First-principles data

compound & theory & remark & reaction enthalpy at 298 K [eV] \\
\hline
solid molybdenum formation via MoBr4(g) + 4/3 SiH3CH3(g) → Mo(s) + 4/3 SiBr3CH3(g) + 2 H2(g) & ωB97M(2) with measured sublimation enthalpies & the same calculation in ωB97M-V missed its lab check & -3.20 \\